DFT results

We ran r²SCAN+rVV10 on HfO₂:Al,H (antipolar Pbca, Al = 3.12% of cations, H = 1.56% of anions) (cell and ions relaxed to zero stress, single Hf₃₁AlO₆₃H SQS cell) and found that its effective coordination number of Al is 5.7, its mean bond length of Al is 1.973 Å, its effective coordination number of Hf is 6.8, its mean bond length of Hf is 2.130 Å, its effective coordination number of H is 3.0 and its mean bond length of H is 2.106 Å.
When In/La co-doped zinc-blende AlN (12.5% In and 12.5% La, as fractions of cation sites) (cell and ions relaxed to zero stress, single Al₃₆In₆La₆N₄₈ SQS cell) is calculated with r²SCAN+rVV10, the effective coordination number of Al is 3.9, the mean bond length of Al is 1.914 Å, the effective coordination number of La is 4.0, the mean bond length of La is 2.332 Å, the effective coordination number of In is 4.0 and the mean bond length of In is 2.141 Å.
When In/Y co-doped rocksalt AlN with 12.5% In and 12.5% Y on the cation sites (cell and ions relaxed to zero stress, single Al₃₆In₆Y₆N₄₈ SQS cell) is calculated with r²SCAN+rVV10, the effective coordination number of Al is 5.5, the mean bond length of Al is 2.058 Å, the effective coordination number of Y is 5.9, the mean bond length of Y is 2.279 Å, the effective coordination number of In is 5.7 and the mean bond length of In is 2.222 Å.
When Be/Ge co-doped zinc-blende AlN (12.5% Be and 12.5% Ge, as fractions of cation sites) (cell and ions relaxed to zero stress, single Al₃₆Be₆Ge₆N₄₈ SQS cell) is calculated with r²SCAN+rVV10, the effective coordination number of Al is 4.0, the mean bond length of Al is 1.882 Å, the effective coordination number of Ge is 4.0, the mean bond length of Ge is 1.868 Å, the effective coordination number of Be is 3.9 and the mean bond length of Be is 1.813 Å.
We ran r²SCAN+rVV10 on Be/Hf co-doped rocksalt AlN with 12.5% Be and 12.5% Hf on the cation sites (cell and ions relaxed to zero stress, single Al₃₆Be₆Hf₆N₄₈ SQS cell) and found that its effective coordination number of Al is 5.8, its mean bond length of Al is 2.031 Å, its effective coordination number of Hf is 5.8, its mean bond length of Hf is 2.133 Å, its effective coordination number of Be is 3.0 and its mean bond length of Be is 1.739 Å.
We ran r²SCAN+rVV10 on B/Lu co-doped rocksalt AlN with 4.17% B and 4.17% Lu on the cation sites (cell and ions relaxed to zero stress, single Al₄₄B₂Lu₂N₄₈ SQS cell) and found that its effective coordination number of Al is 5.8, its mean bond length of Al is 2.023 Å, its effective coordination number of Lu is 6.0, its mean bond length of Lu is 2.186 Å, its effective coordination number of B is 3.0 and its mean bond length of B is 1.492 Å.
We ran r²SCAN+rVV10 on monoclinic Al:ZrO₂ (space group P21/c) with 6.25% Al on the cation sublattice, 1.56% compensating vacancies on the O sublattice and sequential dopant filling of adjacent cation layers perpendicular to the polar phase's c axis (Zr₃₀Al₂O₆₃ periodic cell, no epitaxial constraint, relaxed lattice) and found that its effective coordination number of Al is 4.3, its mean bond length of Al is 1.879 Å, its effective coordination number of Zr is 6.6, its mean bond length of Zr is 2.134 Å, its effective coordination number of O is 3.3 and its mean bond length of O is 2.118 Å.
We ran r²SCAN+rVV10 on rock salt Al0.67Sc0.33N with As on 4.17% of the anion sites (cell and ions relaxed to zero stress, single Al₃₂Sc₁₆N₄₆As₂ SQS cell) and found that its effective coordination number of Al is 5.2, its mean bond length of Al is 2.042 Å, its effective coordination number of Sc is 5.7, its mean bond length of Sc is 2.190 Å, its effective coordination number of N is 5.3 and its mean bond length of N is 2.083 Å.
When Al₀.₇₅Sc₀.₂₅N:O in the held-flat layered hexagonal structure, O on 6.25% of anion sites, compensating cation vacancies on 2.08% of cation sites (on a wurtzite-phase (0001) template at 0% epitaxial strain, single quasirandom Al₃₅Sc₁₂N₄₅O₃ supercell) is calculated with r²SCAN+rVV10, the effective coordination number of Al is 3.5, the mean bond length of Al is 1.845 Å, the effective coordination number of Sc is 4.4, the mean bond length of Sc is 2.035 Å, the effective coordination number of N is 3.6 and the mean bond length of N is 1.883 Å.